Computed values

At the optB88-vdW//rev-vdW-DF2 level, the loss of one F atom from adsorbed CF4 to the Ir(111) surface, leaving CF3* and F* (remark: not checked against measurements) shows a reaction energy for separately adsorbed reactants and products of -0.19 eV.

At the PBEsol level, Co-for-Cu substitution at the (211) twin boundary in θ-CuAl2 (A = 0.74 nm² per solute) (remark: not checked against measurements) shows a lowest segregation energy, referenced to a substitutional site in bulk CuAl2 (negative values favour segregation) of -0.29 eV.

At the r2SCAN level, an In atom (bonded to 5 O and 1 H; to 6 O without the defect; 1.88 Å from the defect) at an O vacancy holding two H (charge 0; as two H on metals; the missing O was bonded to 1 In, 1 Ga and 2 Zn; nearest metals Ga at 1.8 Å, Zn at 2.0 Å, In at 2.2 Å, Zn at 2.3 Å and In at 3.6 Å) in amorphous InGaZnO4 (cooled at 270 K/ps) (remark: not checked against measurements; a learned potential made the glass; with the core hole its sign may differ) shows a ΔEB(In 1s, initial state) with respect to the pristine-film In average of 0.19 eV and a change in the atom's initial-state In 1s binding energy on introducing the defect of 0.32 eV.

At the BEEF-vdW on rev-vdW-DF2 geometries level, an ordered monolayer of the thiol C11H24S (R-SH → RS* + ½ H2, R = undecyl) on bare W(110) (remark: not checked against measurements; a small difference, which magnifies errors) shows a reaction energy ΔEr per molecule inserted into the monolayer (from 3.54 to 4.04 molecules/nm², negative if downhill) of -1.9 eV and a reaction energy ΔEr per molecule inserted into the monolayer (from 4.04 to 4.72 molecules/nm², negative if downhill) of -2.6 eV.

At the r2SCAN level, an In atom (bonded to 5 O; 2.66 Å from the defect) at an O vacancy (charge +2; the missing O was bonded to 2 In, 1 Ga and 1 Zn; nearest metals Ga at 2.1 Å, In at 2.3 Å, Zn at 2.5 Å, In at 2.7 Å and Ga at 3.6 Å) in amorphous InGaZnO_x (In/Ga/Zn molar ratio 1/3/2) (remark: such values missed their lab check, which had only other elements; a learned potential made the glass; includes a lasting rearrangement of the glass) shows a ¹¹⁵In C_Q of 428 MHz and a quadrupole asymmetry parameter η of 0.77.

At the PBE0-D3(BJ)//ωB97X-D3(BJ) level, the gas-phase dissociative electron attachment e⁻ + TiF4(SMe2) → TiF3(SMe2)⁻ (as loosely held pieces) + F (remark: not checked against measurements) shows a 0 K thermochemical limit for the reaction of 4.93 eV.

According to RPBE, O interstitial at the asymmetric 86° (8 -9 1 5)/(4 -3 -1 -15) grain boundary in hcp Ru (site 1 of 143, sorted from most to least stable with an ML potential, 0.97 solute atoms nm⁻²) (remark: not checked against measurements) has a segregation energy relative to the most stable bulk Ru site (negative = bound) of -1.96 eV.

At the rev-vdW-DF2//r²SCAN+rVV10 level, the reaction MoF6 → MoF5* + F* (opening one of the surface's Si-O bonds) on methylated amorphous SiO2 with 2.8 Si-CH3/nm² and 1.4 OH/nm² (model of SiOCH) (1.45 nm² periodic slab model) (remark: not checked against measurements; one patch of a glass that a learned potential made; the slab may have a lower form) shows a reaction energy from the separated reactants to the adsorbed products of -0.41 eV.